Computed values

We ran PBEsol on a Ti2ScN3(010) slab (space group Immm) (film 4.3 angstroms in thickness) and found that its work function is 2.37 eV. We ran r²SCAN+SOC on the (11-20) surface of TaNb2WC4 (space group R3m) (4.7 Å film) and found that its work function is 4.22 eV.